Simulation summary

Q: What does DFT (LDA) give for C<sub>11</sub>H<sub>24</sub>Cl<sub>6</sub>Tl<sub>2</sub>Te<sub>2</sub> [P-1]?
A: The hole mass (harmonic mean over directions) is 3.768 m_e.